Within DFT (r2SCAN), an In atom (neighbours O at 2.05, 2.10, 2.13, 2.18 and 2.28 Å; nearest metal Zn at 3.01 Å; 4.69 Å from the defect) at an O vacancy (charge +1; the missing O was bonded to 3 In and 1 Zn; nearest metals Zn at 1.8 Å, In at 2.2 Å, In at 2.4 Å, In at 2.5 Å and Zn at 3.0 Å) in amorphous-phase InGaZnO4 (remark: not checked against measurements; a learned potential made the glass; this method's Ga and In couplings were 30 to 70% too small in two measured radicals; the isotropic part lacks core polarization; this form is never the stable one in HSE06) is found to have a ¹¹⁵In isotropic hyperfine coupling constant of 67.5 MHz, a weakest principal hyperfine coupling to the indium-115 nucleus of 65.7 MHz, a principal value of A(¹¹⁵In) with the second-largest magnitude of 66.1 MHz and a largest-magnitude principal value of the ¹¹⁵In hyperfine tensor of 70.7 MHz.
Within LAK on r²SCAN geometries, an In atom (neighbours O at 2.07, 2.15, 2.16 and 2.44 Å; nearest metal Ga at 3.32 Å; 2.15 Å from the defect) with the most spin in its sphere at an O vacancy (charge +1; the missing O was bonded to 2 In and 1 Ga; nearest metals In at 2.1 Å, In at 2.3 Å, Ga at 3.3 Å, In at 3.4 Å and In at 3.6 Å) in amorphous In-Ga oxide (In:Ga = 1:1) (remark: not checked against measurements; a learned potential made the glass; it may ionize in a larger cell; the isotropic part lacks core polarization; this form is never the stable one in HSE06) is found to have a ¹¹⁵In isotropic hyperfine coupling constant of 4753 MHz, a weakest principal hyperfine coupling to the indium-115 nucleus of 4682 MHz, a principal value of A(¹¹⁵In) with the second-largest magnitude of 4685 MHz and a largest-magnitude principal value of the ¹¹⁵In hyperfine tensor of 4891 MHz.
An In atom (neighbours O at 2.05, 2.07, 2.13, 2.26, 2.27 and 2.45 Å; nearest metal Ga at 3.07 Å; 3.56 Å from the defect) at an O vacancy holding two H (charge +1; as two H on metals; the missing O was bonded to 3 In and 1 Zn; nearest metals In at 2.0 Å, Zn at 2.1 Å, In at 2.3 Å, In at 2.5 Å and Zn at 3.6 Å) in amorphous In-Ga-Zn oxide (In:Ga:Zn = 2:1:2) was studied in HSE06 on r²SCAN geometries (remark: a learned potential made the glass; the structure isn't a minimum in HSE06; this method's Ga and In couplings were 30 to 70% too small in two measured radicals; the isotropic part lacks core polarization; this form is never the stable one in HSE06), where its ¹¹⁵In isotropic hyperfine coupling constant equals -43.0 MHz, its weakest principal hyperfine coupling to the indium-115 nucleus equals -42.1 MHz, its principal value of A(¹¹⁵In) with the second-largest magnitude equals -43.2 MHz and its largest-magnitude principal value of the ¹¹⁵In hyperfine tensor equals -43.6 MHz.
Within HSE06 on r²SCAN geometries, an In atom (neighbours O at 2.07, 2.14, 2.18 and 2.25 Å; H at 1.83 Å; nearest metal Zn at 2.98 Å; 1.83 Å from the defect) at an O vacancy holding two H (charge +1; as two H on metals; the missing O was bonded to 2 In and 1 Zn; nearest metals Zn at 1.8 Å, In at 2.1 Å, In at 2.2 Å, In at 3.2 Å and In at 3.4 Å) in amorphous In-Zn-O with In:Zn = 1:1 (remark: a learned potential made the glass; the structure isn't a minimum in HSE06; this method's Ga and In couplings were 30 to 70% too small in two measured radicals; the isotropic part lacks core polarization; this form is never the stable one in HSE06) is found to have a ¹¹⁵In isotropic hyperfine coupling constant of 38.0 MHz, a weakest principal hyperfine coupling to the indium-115 nucleus of 30.4 MHz, a principal value of A(¹¹⁵In) with the second-largest magnitude of 31.5 MHz and a largest-magnitude principal value of the ¹¹⁵In hyperfine tensor of 52.0 MHz.
An In atom (neighbours O at 2.03, 2.05, 2.14, 2.16 and 2.62 Å; nearest metal Zn at 3.12 Å; 4.28 Å from the defect) at an O vacancy (charge +1; the missing O was bonded to 2 Ga and 1 Zn; nearest metals Ga at 1.9 Å, Zn at 2.6 Å, Ga at 2.9 Å, Zn at 3.1 Å and Zn at 3.2 Å) in amorphous In-Ga-Zn oxide (In:Ga:Zn = 1:1:2) was studied in HSE06 on r²SCAN geometries (remark: not checked against measurements; a learned potential made the glass; this method's Ga and In couplings were 30 to 70% too small in two measured radicals; the isotropic part lacks core polarization; this form is never the stable one in HSE06), where its ¹¹⁵In isotropic hyperfine coupling constant equals 62.1 MHz, its weakest principal hyperfine coupling to the indium-115 nucleus equals 60.1 MHz, its principal value of A(¹¹⁵In) with the second-largest magnitude equals 60.6 MHz and its largest-magnitude principal value of the ¹¹⁵In hyperfine tensor equals 65.6 MHz.
An In atom (neighbours O at 2.07, 2.08, 2.14, 2.15 and 2.17 Å; nearest metal Zn at 2.94 Å; 4.42 Å from the defect) at an O vacancy (charge +1; the missing O was bonded to 1 In and 3 Zn; nearest metals Zn at 1.9 Å, Zn at 2.5 Å, In at 2.5 Å, Zn at 2.7 Å and Zn at 3.0 Å) in amorphous In-Zn oxide (In:Zn = 1:2) was studied in HSE06 on r²SCAN geometries (remark: not checked against measurements; a learned potential made the glass; this method's Ga and In couplings were 30 to 70% too small in two measured radicals; the isotropic part lacks core polarization; this form is never the stable one in HSE06), where its ¹¹⁵In isotropic hyperfine coupling constant equals -2.9 MHz, its weakest principal hyperfine coupling to the indium-115 nucleus equals -0.5 MHz, its principal value of A(¹¹⁵In) with the second-largest magnitude equals -3.9 MHz and its largest-magnitude principal value of the ¹¹⁵In hyperfine tensor equals -4.2 MHz.
Within HSE06 on r²SCAN geometries, an In atom (neighbours O at 2.06, 2.08, 2.11 and 2.39 Å; nearest metal Ga at 2.97 Å; 5.2 Å from the defect) at an O vacancy holding one H (charge 0; as H on metal; the missing O was bonded to 3 Ga; nearest metals Ga at 1.8 Å, Ga at 1.8 Å, Ga at 2.4 Å, Ga at 3.4 Å and Ga at 3.5 Å) in amorphous In-Ga-O with In:Ga = 1:5 (remark: not checked against measurements; a learned potential made the glass; this method's Ga and In couplings were 30 to 70% too small in two measured radicals; the isotropic part lacks core polarization; this form is never the stable one in HSE06) is found to have a ¹¹⁵In isotropic hyperfine coupling constant of 1829 MHz, a weakest principal hyperfine coupling to the indium-115 nucleus of 1758 MHz, a principal value of A(¹¹⁵In) with the second-largest magnitude of 1768 MHz and a largest-magnitude principal value of the ¹¹⁵In hyperfine tensor of 1962 MHz.
An In atom (neighbours O at 2.06, 2.07, 2.09, 2.33 and 2.40 Å; nearest metal Ga at 3.06 Å; 2.02 Å from the defect) at an O vacancy (charge +1; the missing O was bonded to 1 In and 2 Ga; nearest metals Ga at 1.8 Å, Ga at 1.9 Å, In at 2.0 Å, Ga at 3.0 Å and Ga at 3.3 Å) in amorphous In-Ga-O with In:Ga = 1:2 was studied in LAK on r²SCAN geometries (remark: not checked against measurements; a learned potential made the glass; the isotropic part lacks core polarization; this form is never the stable one in HSE06), where its ¹¹⁵In isotropic hyperfine coupling constant equals 712 MHz, its weakest principal hyperfine coupling to the indium-115 nucleus equals 685 MHz, its principal value of A(¹¹⁵In) with the second-largest magnitude equals 689 MHz and its largest-magnitude principal value of the ¹¹⁵In hyperfine tensor equals 761 MHz.
An In atom (neighbours O at 2.06, 2.09, 2.17, 2.19 and 2.24 Å; nearest metal Ga at 2.71 Å; 4.98 Å from the defect) at an O vacancy (charge +1; the missing O was bonded to 1 Ga and 3 Zn; nearest metals Zn at 1.8 Å, Zn at 1.8 Å, Zn at 2.1 Å, Ga at 2.7 Å and In at 3.5 Å) in amorphous In-Ga-Zn oxide (In:Ga:Zn = 1:2:1) was studied in LAK on r²SCAN geometries (remark: not checked against measurements; a learned potential made the glass; it may ionize in a larger cell; the isotropic part lacks core polarization; this form is never the stable one in HSE06), where its ¹¹⁵In isotropic hyperfine coupling constant equals 120 MHz, its weakest principal hyperfine coupling to the indium-115 nucleus equals 118 MHz, its principal value of A(¹¹⁵In) with the second-largest magnitude equals 118 MHz and its largest-magnitude principal value of the ¹¹⁵In hyperfine tensor equals 123 MHz.
Within DFT (r2SCAN), an In atom (neighbours O at 2.08, 2.11, 2.14, 2.29 and 2.31 Å; nearest metal In at 3.06 Å; 2.13 Å from the defect) at an O vacancy (charge +1; the missing O was bonded to 4 In; nearest metals In at 1.9 Å, In at 2.1 Å, In at 2.3 Å, In at 2.5 Å and Ga at 3.4 Å) in amorphous In-Ga-O with In:Ga = 2:1 (remark: not checked against measurements; a learned potential made the glass; it may ionize in a larger cell; this method's Ga and In couplings were 30 to 70% too small in two measured radicals; the isotropic part lacks core polarization; this form is never the stable one in HSE06) is found to have a ¹¹⁵In isotropic hyperfine coupling constant of 962 MHz, a weakest principal hyperfine coupling to the indium-115 nucleus of 928 MHz, a principal value of A(¹¹⁵In) with the second-largest magnitude of 932 MHz and a largest-magnitude principal value of the ¹¹⁵In hyperfine tensor of 1026 MHz.
Within LAK on r²SCAN geometries, an In atom (neighbours O at 2.02, 2.06, 2.07 and 2.09 Å; nearest metal Zn at 3.16 Å; 2.63 Å from the defect) at an O vacancy (charge +1; the missing O was bonded to 2 In and 2 Zn; nearest metals In at 1.8 Å, Zn at 2.3 Å, Zn at 2.6 Å, In at 2.6 Å and Zn at 3.3 Å) in amorphous In-Zn-O with In:Zn = 2:1 (remark: not checked against measurements; a learned potential made the glass; it may ionize in a larger cell; the isotropic part lacks core polarization; this form is never the stable one in HSE06) is found to have a ¹¹⁵In isotropic hyperfine coupling constant of -37.0 MHz, a weakest principal hyperfine coupling to the indium-115 nucleus of -34.5 MHz, a principal value of A(¹¹⁵In) with the second-largest magnitude of -35.9 MHz and a largest-magnitude principal value of the ¹¹⁵In hyperfine tensor of -40.5 MHz.
An In atom (neighbours O at 2.11, 2.16, 2.18, 2.23, 2.31 and 2.36 Å; nearest metal Zn at 2.95 Å; 4.38 Å from the defect) at an O vacancy (charge +1; the missing O was bonded to 1 In, 1 Ga and 1 Zn; nearest metals Ga at 1.8 Å, Zn at 2.1 Å, In at 2.4 Å, Zn at 3.3 Å and Zn at 3.8 Å) in amorphous In-Ga-Zn oxide (In:Ga:Zn = 5:1:6) was studied in HSE06 on r²SCAN geometries (remark: not checked against measurements; a learned potential made the glass; it may ionize in a larger cell; this method's Ga and In couplings were 30 to 70% too small in two measured radicals; the isotropic part lacks core polarization; this form is never the stable one in HSE06), where its ¹¹⁵In isotropic hyperfine coupling constant equals 54.7 MHz, its weakest principal hyperfine coupling to the indium-115 nucleus equals 53.8 MHz, its principal value of A(¹¹⁵In) with the second-largest magnitude equals 54.0 MHz and its largest-magnitude principal value of the ¹¹⁵In hyperfine tensor equals 56.5 MHz.